First-principles data

Compound & Space group & System & Method & Remark & Result \\
\hline
cubic Y$_{2}$O$_{3}$ & Ia$\bar{3}$ & Hf–O complex (Hf$_{Y}$–O$_{i}$), lowest-energy configuration for each charge state & DD-r2SCAN & not checked against measurements & relaxation volume (charge state -1, electron reservoir at the VBM) -0.2 Å^3; Ω$_{rel}$ for q = -1 with E$_{F}$ at the conduction-band minimum -4.9 Å^3; lower bound over defect orientations of the formation energy change per unit tensile biaxial strain in the (001) plane, charge -1, Fermi level at VBM -3 meV/%; largest (most positive) strain derivative of the formation energy among defect orientations, (001) biaxial tension, charge state -1, Fermi level at the valence band maximum 6 meV/%; lowest slope of formation energy vs. tensile strain among defect orientations, uniaxial stress along [110], charge -1, Fermi level at the valence band maximum -24 meV/%; upper limit over orientations of the formation energy vs. tensile strain slope, uniaxial stress along [110], charge -1, Fermi energy at the valence band edge 27 meV/% \\
amorphous In-Zn oxide (In:Zn = 2:1) & - & O atom (bonded to 2 In and 2 Zn; 3.14 Å from the defect) at an O vacancy holding one H (charge +1; as H on metal; the missing O was bonded to 2 In and 2 Zn; nearest metals Zn at 2.2 Å, Zn at 2.3 Å, In at 2.3 Å, In at 2.6 Å and In at 3.0 Å) & LAK on r2SCAN geometries & such values missed their lab check; a learned potential made the glass & ¹⁷O C_Q 1.48 MHz \\
amorphous In-Ga mixed oxide with a molar In-to-Ga ratio of 1:2 & - & O atom (bonded to 2 In and 1 Ga; 3.43 Å from the defect) at interstitial H (charge -1; as a hydroxyl; nearest metals Ga at 2.3 Å, Ga at 2.4 Å, Ga at 2.6 Å, Ga at 3.0 Å and In at 3.3 Å) & LAK on r2SCAN geometries & such values missed their lab check; a learned potential made the glass; metals trap two of the electrons, and in HSE06 such forms are almost never as stable as charge +1 & ¹⁷O C_Q 4.41 MHz \\
monoclinic HfO$_{2}$ & P2$_{1}$/c & Zr–vacancy complex (Zr$_{Hf}$–V$_{O}$), charge -1, spin 1/2, on the O site with 4 Hf at a mean 2.20 Å, about C1 symmetry, nucleus: Hf with 7 O at 2.05 to 2.26 Å, 3.41 Å from the atom with the most spin & r2SCAN on HSE06 geometries & hardly checked against measurements for such a metal; the orbital term is left out, and may be large; the isotropic part lacks core polarization & ¹⁷⁷Hf Fermi contact hyperfine interaction 6.79 MHz; ¹⁷⁷Hf dipolar HFC A$_{dip}$ (A∥ = A$_{iso}$ + 2A_dip) -0.18 MHz \\
clean aluminum (111) surface & - & ordered monolayer of the amine C4H11N (R-NH2 → RNH2*, R = butyl), surface density 4.84 molecules per nm², 1 in each cell & rev-vdW-DF2 & not checked against measurements; a thicker slab binds a little more weakly & reaction energy per molecule relative to the uncoated surface and gas-phase molecules (negative = favorable) -0.90 eV; energy change per unit area on reaction of the gas with the uncoated surface (negative if energy is released) -4.4 eV/nm² \\
OH- and H-passivated Ge(100)-2×1 (one of each per dimer, OH lining one side of the row and H the other) & - & Ru atom (in HO4Ru; bonded to 4 O) of reacted RuO4 (turned into HO4Ru (with H from the slab, on Ge)), surface coverage 0.78 nm⁻² & r2SCAN ΔSCF on r2SCAN+rVV10 geometries & not checked against measurements; other products may be lower; less sure for a transition metal in a compound & initial-state Ru 3d5/2 chemical shift referenced to Ru bonded to 4 O atoms in the free RuO$_{4}$ molecule -6.05 eV \\
CHOH adsorbed on Ru(0001) with a precoverage of 2.9 PF$_{3}$ nm⁻² & - & A = 1.02 nm² & optB88-vdW//rev-vdW-DF2 & the same calculation in rev-vdW-DF2 missed its lab check on clean surfaces; an adsorbed state may be short-lived & formation energy referenced to gas-phase CH$_{4}$, H$_{2}$O and H$_{2}$ 1.11 eV \\
amorphous In-Ga mixed oxide with a molar In-to-Ga ratio of 1:1 & - & O atom (bonded to 3 Ga; 2.34 Å from the defect) at an O vacancy with one H 3.2 Å away (charge -1; as H on metal; the missing O was bonded to 1 In and 2 Ga; the metals nearest to the vacant site are In at 1.7 Å, Ga at 1.7 Å, Ga at 2.2 Å, Ga at 2.6 Å and Ga at 3.5 Å) & r2SCAN meta-GGA & not checked against measurements; a learned potential made the glass; metals trap two of the electrons, and in HSE06 such forms are almost never as stable as charge +1; includes a lasting rearrangement of the glass; without the cell's charged background, about 0.2 eV higher per unit of positive charge; with the core hole its sign may differ & ΔE$_{B}$(O 1s, initial state) with respect to the pristine-film O average 0.35 eV; O 1s BE shift (initial state only, same atom, defective minus pristine) 0.34 eV \\
α-cristobalite SiO$_{2}$(101) with a single-silanol density of 4.9 nm⁻² & - & band of the C-H stretch of CH bonded to two C and Hf (4 modes per cell) at the reacting site after the step O-H* + Hf(MeCp)2Me(OMe) → O-Hf(MeCp)Me(OMe)* + MeCpH, simulation cell of 1.6 nm² & DFT (PBEsol) & not checked against measurements; the product may have lower forms & infrared band strength per cell for out-of-plane polarisation 4.4 km/mol \\
amorphous Al2O3 on amorphous InGaZn4O7 & - & added Zn atom (bonded to 4 O at 1.89 to 2.24 Å; 0.2 Å into the amorphous InGaZn4O7 from the interface) at Zn on Al's site (charge -1; 0.2 Å into the amorphous InGaZn4O7 from the interface) in a stack & HSE06 ΔSCF & atoms' shifts narrowly missed their lab check; one small model of the interface & Zn 2p chemical shift from the average binding energy in the bulk-like region of the amorphous InGaZn$_{4}$O$_{7}$ in the absence of the defect -0.58 eV \\
beta-Ga$_{2}$O$_{3}$ & C2/m & Sn–O complex (Sn$_{Ga}$–O$_{i}$), charge 0, spin 1/2, on the Ga site with 6 O at a mean 2.00 Å, about C1 symmetry, nucleus: Ga with 5 O at 1.86 to 2.01 Å, 2.01 Å from the atom with the most spin & HSE06 hybrid DFT & this charge is never the stable one; the isotropic part lacks core polarization & ⁶⁹Ga principal hyperfine coupling constant (smallest in magnitude) -79.9 MHz; gallium-69 hyperfine parameter along the principal axis of second-strongest coupling -80.7 MHz; principal value of A(⁶⁹Ga) with the greatest magnitude -85.7 MHz \\
AlN(0001), with three F for every four top Al atoms & - & etch step *AlF + *N + HF(g) + H2O(g) → *AlF-F + *N-H + H2O(g) (HF splitting its H-F bond over AlF and N, with H2O as the proton's relay), at a site with one N that starts bonded to Al at 1.91, Al at 1.93, Al at 1.94 and Al at 1.95 Å, 1.00 nm² cell & HSE06-D3(BJ)//r2SCAN+rVV10 & not checked against measurements; other bonds change too; the polar slab has an unscreened field & reaction energy from separated reactants to separated products at the most favorable site found -1.32 eV \\
polar Pca2₁ phase of Hf$_{0.5}$Zr$_{0.5}$O$_{2}$ with 3.12 cat.% Be and compensating vacancies on 1.56% of O sites & - & 0% biaxially strained (001) film, disorder represented by a single Zr$_{16}$Hf$_{15}$BeO$_{63}$ SQS, concerted polarization flip via Pbcm as the oxygens pass between cations from one side of their plane to the other & DFT (PBEsol) & the same calculation in r2SCAN+rVV10 missed its lab check; real films switch at far lower fields & E$_{c}$,int from the path's maximum slope, forward direction 15.3 MV/cm; E$_{c}$ (intrinsic, max. path slope, backward) 15.3 MV/cm \\
silicon-rich hydrogenated amorphous silicon nitride (SiN:H) with 13% H (modelled as Si52N56H16) & - & reaction Si-Si + NH3 → Si-NH2 + H-Si of one molecule with one Si-Si bond, at one 2.43 Å bond picked for a low transition state, with the attacked Si bonded to 3 N and 1 Si, and the leaving Si to 1 H, 2 N and 1 Si at angles of 106°, 110° and 117° to the bond & r2SCAN+rVV10 & the glass is a bond-switching model & ZPVE contribution to the reactant-complex energy (w.r.t. the infinitely separated molecule and glass) 0.12 eV \\
rutile SnO2 & P42/mnm & Al on Sn's site next to In on Sn's site, charge -1, spin 1/2, about Cs symmetry, nucleus: In with 6 O at 2.11 to 2.31 Å, part of the defect, 2.31 Å from the atom with the most spin & PBEsol on HSE06 geometries & - & ¹¹⁵In nuclear quadrupole coupling constant 139 MHz; Voronoi spin population of the atom -0.004 electrons \\
alpha-Al$_{2}$O$_{3}$ & - & Hf–Y complex (Hf$_{Al}$–Y$_{Al}$), defect charge 0, electron spin 1/2, point symmetry ~C3 & HSE06 hybrid DFT & - & total spin-up minus spin-down population of the Al atoms 0.02 electrons; total spin-up minus spin-down population of the Hf atoms 0.52 electrons; total spin-up minus spin-down population of the O atoms 0.30 electrons; total spin-up minus spin-down population of the Y atoms 0.16 electrons \\
rock salt-type GaN:Be,Sn (8.33% Be, 8.33% Sn, relative to all cations) & - & zero stress, one Ga$_{40}$Be$_{4}$Sn$_{4}$N$_{48}$ special quasirandom structure (SQS) & r2SCAN+rVV10 & this method missed its lab check & energy difference from the wurtzite phase, E − E$_{wurtzite}$ 802.6 meV per formula unit \\
WN & Pm$\bar{3}$m & Cl bound to the N vacancy, 4 W and 8 N around the chlorine atom & r2SCAN+rVV10 on rescaled r2SCAN geometries & not checked against measurements; the lowest interstitial has a host atom off its site, which may take a high barrier to reach; in the undisturbed crystal it would dissolve less, bind to vacancies much more strongly and perhaps move faster & binding energy of interstitial chlorine to the vacancy excluding ZPE (positive for attraction) 3.15 eV; trapping energy of interstitial chlorine at the vacancy (positive if trapping is favourable, including r2SCAN zero-point energy) 3.15 eV \\
ZnInGaO$_{4}$ & R3m & In-site Ce, ordered model, q = +1, n$_{def}$ = 1×10²⁰ cm⁻³, without phonon-carrier scattering & r2SCAN + T-matrix and Boltzmann transport & this method missed its lab check on dopants that give free carriers; the defect's scattering is probably a little low; the real, disordered material conducts heat much less well & average phonon-defect scattering rate at 0.5 THz 0.010 ns⁻¹; average phonon-defect scattering rate at 1 THz 0.16 ns⁻¹; average phonon-defect scattering rate at 1.5 THz 0.92 ns⁻¹; average phonon-defect scattering rate at 2 THz 10 ns⁻¹; average phonon-defect scattering rate at 3 THz 37 ns⁻¹; average phonon-defect scattering rate at 4 THz 46 ns⁻¹ \\
Al(CH$_{3}$)$_{2}$Cl* → Al(CH$_{3}$)$_{2}$* + Cl* over Al-terminated RuAl(100) in the presence of 1.9 PF$_{3}$ per nm² & - & A = 1.07 nm² & harmonic transition-state theory on RPBE//rev-vdW-DF2 & an adsorbed state may be short-lived; may be too fast, as any rise to the separated fragments isn't counted & log10 of the rate constant of the forward reaction in s⁻¹ at 200 °C 8.8; log10 of the rate constant of the forward reaction in s⁻¹ at 300 °C 9.5; log10 of the rate constant of the forward reaction in s⁻¹ at 400 °C 10.1 \\
an extra Co atom in amorphous LaAlO3 & - & charge +2, mean over cells & DD-PBE0 on r2SCAN geometries & not checked against measurements; a learned potential made the glass; a lower path may be missing & overall barrier to travel 10 Å from the most stable position 2.69 eV \\
an O vacancy near the interface of SiO2 on the polar faces of 4H-SiC & - & 0.4 Å into the amorphous SiO2 from interface 2, the C face, (000-1), of 4H-SiC against SiO2, total charge 0, reaction: Si-C + H2O → Si-OH + H-C & RPBE & one path at one site in one model; the top is that of the reactants' approach, before the bond breaks; not checked against measurements & transition-state energy, E$_{TS}$, with the bare neutral site and H$_{2}$O in the gas phase as the energy zero 2.04 eV \\
zinc-blende GaSb & F$\bar{4}$3m & interstitial H atom, charge state +1, free-carrier scattering neglected, defect concentration 1 × 10²⁰ cm⁻³ & PBEsol (partly with r2SCAN force constants) + T-matrix and Boltzmann transport & the same calculation in r2SCAN missed its lab check on dopants that give free carriers; the defect's scattering is probably a little low; the host's gap nearly or wholly closes in this functional; rough, as an atom is too loosely held to be harmonic & LTC at 300 K with a 20 nm boundary MFP 3.49 W m⁻¹ K⁻¹; LTC at 300 K with a 100 nm boundary MFP 6.80 W m⁻¹ K⁻¹; LTC at 300 K with a 1000 nm boundary MFP 11.9 W m⁻¹ K⁻¹ \\
monoclinic ZrO$_{2}$ & - & F–Mg complex (F$_{O}$–Mg$_{Zr}$), charge state -1, at the O site coordinated by 3 Zr at 2.05–2.16 Å & r2SCAN meta-GGA & such values missed their lab check & initial-state O 1s BE shift vs. pristine bulk (one atom at 2.2 Å from the defect center, lower-valued of 2 distinct environments there) -0.68 eV; initial-state O 1s core-level binding energy shift relative to the pristine crystal for an atom 2.2 Å from the defect center (higher value of 2 inequivalent site types at that distance) -0.60 eV; initial-state O 1s core-level shift ΔE$_{B}$ with respect to the perfect crystal for the atom at 2.3 Å from the defect centre -0.51 eV; initial-state O 1s core-level shift ΔE$_{B}$ with respect to the perfect crystal for the atom at 2.6 Å from the defect centre -0.66 eV; initial-state O 1s core-level shift ΔE$_{B}$ with respect to the perfect crystal for the atom at 2.7 Å from the defect centre -0.59 eV; initial-state O 1s BE shift vs. pristine bulk (one atom at 3.2 Å from the defect center, lower-valued of 2 distinct environments there) -0.44 eV \\